{"formula": "Mg at the coincidence interface of Cu(111) with two sheets of 2H-MoS2", "case": "substituting on the most compressed Cu site, one solute atom per 1.04 nm², matched at 19:12 surface cells, rotated by 6.6°, MoS2 strained by -0.2% and -0.2%", "xc": "r2SCAN+rVV10", "remark": "not checked against measurements; an idealized interface, with no sites tried inside the MoS2", "segregation energy from a substitutional site in bulk Cu (negative if bound) [eV]": 0.05}